DFT results

When Sc$_{2}$IrPt (1 1 0) (space group P4/mmm) (film thickness 4.5 Å) is calculated with HISS (remark: doubtful), the D(E) averaged from about 0.2 eV below to about 0.2 eV above E$_{F}$ is 0.579 states/eV per atom.
We ran DFT-r2SCAN on Mg$_{4}$La$_{3}$ (0 0 1) (space group I4/mmm) (film thickness 16.5 Å) and found that its D(E) averaged from about 0.2 eV below to about 0.2 eV above E$_{F}$ is 1.149 states/eV per atom.
When the (11-20) surface of InSnSb (space group P3m1) (10.7 Å film) is calculated with rMS-RPBEl, the D(E) averaged from about 0.2 eV below to about 0.2 eV above E$_{F}$ is 0.448 states/eV per atom.
We ran DFT-HSE06 on La$_{2}$RhSn$_{4}$ (0 1 0) (space group Amm2) (film thickness 9.2 Å) and found that its D(E) averaged from about 0.2 eV below to about 0.2 eV above E$_{F}$ is 0.413 states/eV per atom.
When Y$_{6}$MoSb$_{2}$ (10-10) (space group P-62m) (film thickness 14.0 Å) is calculated with DFT-PBEsol, the D(E) averaged from about 0.2 eV below to about 0.2 eV above E$_{F}$ is 0.903 states/eV per atom.
When TiPd$_{4}$Al$_{3}$ (space group R-3m) is calculated with DFT-HSE06, the D(E) averaged from about 0.2 eV below to about 0.2 eV above E$_{F}$ is 0.373 states/eV per atom.
We ran DFT-PBEsol on MgHfSn$_{2}$ (11-20) (space group R-3m) (film thickness 8.3 Å) and found that its D(E) averaged from about 0.2 eV below to about 0.2 eV above E$_{F}$ is 0.526 states/eV per atom.
We ran DFT-PBEsol on TiPt$_{3}$Si$_{6}$ (11-20) (space group P3m1) (film thickness 5.7 Å) and found that its D(E) averaged from about 0.2 eV below to about 0.2 eV above E$_{F}$ is 0.443 states/eV per atom.
When Ba$_{5}$AuAg$_{4}$ (1 1 0) (space group P4/mmm) (film thickness 11.3 Å) is calculated with DFT-HSE06, the D(E) averaged from about 0.2 eV below to about 0.2 eV above E$_{F}$ is 0.881 states/eV per atom.
When the (010) surface of ScZrCoSi2 (space group C2/m) (7.7 Å film) is calculated with DFT-PBEsol, the D(E) averaged from about 0.2 eV below to about 0.2 eV above E$_{F}$ is 0.921 states/eV per atom.
We ran DFT (LDA) on a (100)-cut slab of Sc$_{5}$SiSe$_{4}$ (t$_{film}$ ≈ 9 Å, surface ∥ parent {310}_cubic) and found that its D(E) averaged from about 0.2 eV below to about 0.2 eV above E$_{F}$ is 0.522 states/eV per atom.
When Ti$_{4}$Ru (11-20) (space group R-3m) (film thickness 8.8 Å) is calculated with DFT-PBEsol, the D(E) averaged from about 0.2 eV below to about 0.2 eV above E$_{F}$ is 1.313 states/eV per atom.
When Zr$_{2}$AlC (11-20) (space group R-3m) (film thickness 9.9 Å) is calculated with DFT-HSE06, the D(E) averaged from about 0.2 eV below to about 0.2 eV above E$_{F}$ is 0.537 states/eV per atom.
When Y$_{6}$Al$_{2}$N (space group Fm-3m) is calculated with DFT-PBEsol, the D(E) averaged from about 0.2 eV below to about 0.2 eV above E$_{F}$ is 0.685 states/eV per atom, the Voigt–Reuss–Hill shear modulus is 45.76 GPa, the Hill Young's modulus E$_{H}$ is 111.7 GPa, the second-order elastic constant C$_{11}$ is 118.6 GPa, the second-order elastic constant C$_{12}$ is 40.43 GPa and the second-order elastic constant C$_{44}$ is 50.85 GPa.
When TaAs$_{2}$ (1 0 1) (space group I4/mmm) (film thickness 9.5 Å) is calculated with MS1 (remark: doubtful), the D(E) averaged from about 0.2 eV below to about 0.2 eV above E$_{F}$ is 0.427 states/eV per atom.
We ran SG4 on NiSn (10-11) (space group P6/mmm) (film thickness 11.4 Å) and found that its D(E) averaged from about 0.2 eV below to about 0.2 eV above E$_{F}$ is 0.630 states/eV per atom.
We ran DFT-PBEsol on FeCo$_{5}$Pd (11-20) (space group R3m) (film thickness 6.3 Å) and found that its D(E) averaged from about 0.2 eV below to about 0.2 eV above E$_{F}$ is 1.127 states/eV per atom, its near-E$_{F}$ spin polarization is -71.84 % and its highest spin moment of any atom is 2.947 μ_B.
When a (101)-cut slab of Zr$_{5}$Ga$_{3}$ (thickness of about 7 Å, with substitution of the outermost Ga by In) is calculated with HSE12s, the D(E) averaged from about 0.2 eV below to about 0.2 eV above E$_{F}$ is 0.955 states/eV per atom.
When the (0001) surface of Ni3In (space group P63/mmc) (8.3 Å film) is calculated with DFT-r2SCAN, the D(E) averaged from about 0.2 eV below to about 0.2 eV above E$_{F}$ is 0.772 states/eV per atom, the near-E$_{F}$ spin polarization is -51.10 % and the highest spin moment of any atom is 0.440 μ_B.
We ran WC on the (110) surface of Sc3PdNi2 (space group P4/mmm) (9.0 Å film) and found that its D(E) averaged from about 0.2 eV below to about 0.2 eV above E$_{F}$ is 0.663 states/eV per atom.
When Pd$_{8}$AuIn$_{2}$ (0 1 0) (space group Immm) (film thickness 10.6 Å) is calculated with MGGAC, the D(E) averaged from about 0.2 eV below to about 0.2 eV above E$_{F}$ is 0.646 states/eV per atom.
When the (11-20) surface of CaCu2Al (space group R3m) (10.4 Å film) is calculated with rev-vdW-DF2, the D(E) averaged from about 0.2 eV below to about 0.2 eV above E$_{F}$ is 0.555 states/eV per atom.
When Y$_{3}$Pd$_{2}$ (space group P4/mbm) is calculated with r²SCAN+D3(BJ), the D(E) averaged from about 0.2 eV below to about 0.2 eV above E$_{F}$ is 0.809 states/eV per atom.
When Mg$_{3}$YSc$_{3}$ (0001) (space group P6$_{3}$/m) (film thickness 13.1 Å) is calculated with DFT-PBEsol, the D(E) averaged from about 0.2 eV below to about 0.2 eV above E$_{F}$ is 1.718 states/eV per atom.